Calculated properties

r²SCAN gives Sr$_{7}$CaAs$_{4}$ [No. 160] an enthalpy of formation of -1.1 eV per atom.

SOGGA11 gives V4AgCuC2 [P-6m2] an enthalpy of formation of -0.4 eV per atom.

r2SCAN+rVV10+SOC predicts that Na$_{2}$PbSnCl$_{6}$ [No. 146] has an enthalpy of formation of -1.6 eV per atom.

MACE-MPA-0 (machine-learned potential) predicts that NaAuGeSe2 [P2/c] has an enthalpy of formation of -0.4 eV per atom.

HSE06 predicts that HfAuCuZn [F-43m] has an enthalpy of formation of -0.3 eV per atom.

GGA-PBEsol predicts that Zr$_{2}$Sn$_{2}$PtS$_{10}$ [No. 164] (remark: doubtful: it includes the strain energy of another functional's geometry) has an enthalpy of formation of -0.9 eV per atom.

GGA-PBEsol gives Cu2HgSiSeTe3 [Cm] an enthalpy of formation of -0.1 eV per atom.

r²SCAN predicts that NiRu3Cu8 [P-3m1] has an enthalpy of formation of 0.1 eV per atom.